Simulation summary

reaction Al(C2H5)(EtCp)* → Al(EtCp)* + C2H5* on Al/Ir-terminated IrAl(110) / optB88-vdW//rev-vdW-DF2 (remark: this method puts whole depositions too far uphill) / Δ<sub>r</sub>E for separately adsorbed species: 0.05 eV
bare (0001) face of ruthenium, reaction Ru(dmbd)(CO)3 → Ru(dmbd)(CO)2* + CO* (Ru(dmbd)(CO)3 = tricarbonyl(2,3-dimethylbutadiene)ruthenium) at a full inhibitor layer of (dimethylamino)trimethylsilane (bound by SiMe3(NMe2) → SiC5H14N* + ½ H2; 1.9 per nm²), lateral cell area: 1.57 nm² / optB88-vdW//r²SCAN+rVV10 (remark: not checked against measurements; the inhibitors move aside, over an unknown barrier) / reaction energy before product desorption, relative to the separated reactants: -1.88 eV
decomposition of surface-bound CH<sub>2</sub>NH<sub>2</sub> to surface-bound CH<sub>2</sub>NH and hydrogen adatom on Ir(111) / rev-vdW-DF2 (remark: not checked against measurements) / Δ<sub>r</sub>E for separately adsorbed species: 0.15 eV
amorphous Si3N4 with 4.3 NH2 and 4.3 NH per nm², reaction N-H* + HfCp2Cl2 → N-Hf(C5H5)2Cl* + HCl (HfCp2Cl2 = dichlorobis(cyclopentadienyl)hafnium), 1.16 nm² cell / HSE06-D3(BJ)//r²SCAN+rVV10 (remark: not checked against measurements; its edge-sharing tetrahedra may be unusually reactive; one patch of a glass that a learned potential made; the slab has a lower form) / reaction energy to the fully separated products, referenced to the separated reactants: 0.37 eV
stepped 4H-SiC(000-1) surface with bilayer steps, H-terminated except at the reaction site, reaction PH2* → PH* + H* (decomposition of an adsorbed fragment; the group's H moves to a surface Si atom that is two bonds from its site) at two neighbouring atoms of a step's edge (Si-PH2 and bare Si), 2.62 nm² slab cell / r²SCAN+rVV10 (remark: not checked against measurements) / energy change of the reaction: -0.29 eV
amorphous HfO<sub>2</sub> with 6.7×10¹⁴ OH/cm², reaction O-H* + HfCp2Me2 → O-Hf(C5H5)2Me* + CH4 (HfCp2Me2 = bis(cyclopentadienyl)dimethylhafnium) at a full inhibitor layer of acetylacetone (enol) (bound by Hacac + OH* → C5H7O2* + H2O; 3.3 per nm²), lateral cell area: 1.19 nm² / HSE06-D3(BJ)//r²SCAN+rVV10 (remark: not checked against measurements; a spectator ligand has slipped on or left its metal; a surface atom is drawn up, over an unknown barrier; one patch of a glass that a learned potential made) / reaction energy before product desorption, relative to the separated reactants: 0.16 eV
decomposition of surface-bound CH<sub>2</sub>CCHCCH to surface-bound CHCCHCCH and hydrogen adatom on Mo(321) / rev-vdW-DF2 (remark: not checked against measurements) / Δ<sub>r</sub>E for separately adsorbed species: -0.47 eV
the reaction CH3CCH* → CH3CC* + H* on Si-terminated PtSi(011) (axes b < a < c) / optB88-vdW//rev-vdW-DF2 (remark: not checked against measurements) / Δ<sub>r</sub>E for separately adsorbed species: 0.45 eV